Calculated properties

Compound; Symmetry; Method; Result
Sc4NiPt2Ag; R-3m; r2SCAN meta-GGA; "plasma energy ħω_p 4.89 eV; √⟨v_F²⟩ 5.13 ×10⁵ m/s; resistivity–mean free path product (ρλ) 11.3 ×10⁻¹⁶ Ω m²; minimum plasma frequency 4.71 eV; plasma frequency along the direction where it is highest 4.98 eV; best-axis ρλ 10.8 ×10⁻¹⁶ Ω m²"
BaAu4In2Ga; R-3m; r2SCAN meta-GGA; "plasma energy ħω_p 5.01 eV; √⟨v_F²⟩ 8.60 ×10⁵ m/s; resistivity–mean free path product (ρλ) 17.6 ×10⁻¹⁶ Ω m²; minimum plasma frequency 2.30 eV; plasma frequency along the direction where it is highest 5.91 eV; best-axis ρλ 13.0 ×10⁻¹⁶ Ω m²"
CoMnCr2Se6; R3; r2SCAN meta-GGA; "plasma energy ħω_p 1.49 eV; √⟨v_F²⟩ 2.22 ×10⁵ m/s; resistivity–mean free path product (ρλ) 53.1 ×10⁻¹⁶ Ω m²; minimum plasma frequency 1.34 eV; plasma frequency along the direction where it is highest 1.75 eV; best-axis ρλ 40.9 ×10⁻¹⁶ Ω m²"
YPdZn; C2/m; r2SCAN meta-GGA; "plasma energy ħω_p 4.44 eV; √⟨v_F²⟩ 4.98 ×10⁵ m/s; resistivity–mean free path product (ρλ) 13.8 ×10⁻¹⁶ Ω m²; minimum plasma frequency 3.39 eV; plasma frequency along the direction where it is highest 5.29 eV; best-axis ρλ 10.5 ×10⁻¹⁶ Ω m²"
Li5Mg2Ag5; C2/m; r2SCAN meta-GGA; "plasma energy ħω_p 5.94 eV; √⟨v_F²⟩ 8.73 ×10⁵ m/s; resistivity–mean free path product (ρλ) 13.2 ×10⁻¹⁶ Ω m²; minimum plasma frequency 5.68 eV; plasma frequency along the direction where it is highest 6.21 eV; best-axis ρλ 11.8 ×10⁻¹⁶ Ω m²"
Ti3Te3S; P21/m; r2SCAN meta-GGA; "plasma energy ħω_p 1.92 eV; √⟨v_F²⟩ 2.63 ×10⁵ m/s; resistivity–mean free path product (ρλ) 39.0 ×10⁻¹⁶ Ω m²; minimum plasma frequency 0.75 eV; plasma frequency along the direction where it is highest 3.05 eV; best-axis ρλ 16.3 ×10⁻¹⁶ Ω m²"
Nb6FeGa2; P-62m; r2SCAN meta-GGA; "plasma energy ħω_p 3.53 eV; √⟨v_F²⟩ 3.63 ×10⁵ m/s; resistivity–mean free path product (ρλ) 15.3 ×10⁻¹⁶ Ω m²; minimum plasma frequency 2.34 eV; plasma frequency along the direction where it is highest 5.14 eV; best-axis ρλ 7.47 ×10⁻¹⁶ Ω m²"
Ba3Pt8Au; R3m; r2SCAN meta-GGA; "plasma energy ħω_p 3.83 eV; √⟨v_F²⟩ 4.10 ×10⁵ m/s; resistivity–mean free path product (ρλ) 15.6 ×10⁻¹⁶ Ω m²; minimum plasma frequency 3.76 eV; plasma frequency along the direction where it is highest 3.86 eV; best-axis ρλ 14.6 ×10⁻¹⁶ Ω m²"
La2Cu3Ga5; P-4m2; r2SCAN meta-GGA; "plasma energy ħω_p 3.95 eV; √⟨v_F²⟩ 5.54 ×10⁵ m/s; resistivity–mean free path product (ρλ) 18.7 ×10⁻¹⁶ Ω m²; minimum plasma frequency 3.14 eV; plasma frequency along the direction where it is highest 4.30 eV; best-axis ρλ 16.0 ×10⁻¹⁶ Ω m²"
MoNiRh2; Pmmn; r2SCAN meta-GGA; "plasma energy ħω_p 3.59 eV; √⟨v_F²⟩ 3.06 ×10⁵ m/s; resistivity–mean free path product (ρλ) 13.2 ×10⁻¹⁶ Ω m²; minimum plasma frequency 2.79 eV; plasma frequency along the direction where it is highest 4.30 eV; best-axis ρλ 9.68 ×10⁻¹⁶ Ω m²"
CePdTl; P-62m; r2SCAN meta-GGA; "plasma energy ħω_p 2.34 eV; √⟨v_F²⟩ 2.44 ×10⁵ m/s; resistivity–mean free path product (ρλ) 24.7 ×10⁻¹⁶ Ω m²; minimum plasma frequency 2.08 eV; plasma frequency along the direction where it is highest 2.80 eV; best-axis ρλ 17.0 ×10⁻¹⁶ Ω m²"
InVBr4; C2/m; r2SCAN+U+rVV10; "plasma energy ħω_p 0.30 eV; √⟨v_F²⟩ 1.25 ×10⁵ m/s; resistivity–mean free path product (ρλ) 785 ×10⁻¹⁶ Ω m²; minimum plasma frequency 0.14 eV; plasma frequency along the direction where it is highest 0.42 eV; best-axis ρλ 459 ×10⁻¹⁶ Ω m²"
Hf5NiSb3; P63/mcm; r2SCAN meta-GGA; "plasma energy ħω_p 3.18 eV; √⟨v_F²⟩ 3.54 ×10⁵ m/s; resistivity–mean free path product (ρλ) 19.1 ×10⁻¹⁶ Ω m²; minimum plasma frequency 2.33 eV; plasma frequency along the direction where it is highest 4.41 eV; best-axis ρλ 10.8 ×10⁻¹⁶ Ω m²"
CaNi4Cu; F-43m; r2SCAN meta-GGA; "plasma energy ħω_p 3.59 eV; √⟨v_F²⟩ 3.06 ×10⁵ m/s; resistivity–mean free path product (ρλ) 12.8 ×10⁻¹⁶ Ω m²; transport spin polarisation -4 %"
Ti2NbSi; P4/mmm; r2SCAN meta-GGA; "plasma energy ħω_p 4.30 eV; √⟨v_F²⟩ 4.07 ×10⁵ m/s; resistivity–mean free path product (ρλ) 11.4 ×10⁻¹⁶ Ω m²; minimum plasma frequency 4.12 eV; plasma frequency along the direction where it is highest 4.63 eV; best-axis ρλ 10.0 ×10⁻¹⁶ Ω m²"
ScHfCoRh; F-43m; r2SCAN meta-GGA; "plasma energy ħω_p 4.28 eV; √⟨v_F²⟩ 5.69 ×10⁵ m/s; resistivity–mean free path product (ρλ) 16.1 ×10⁻¹⁶ Ω m²; transport spin polarisation 92 %"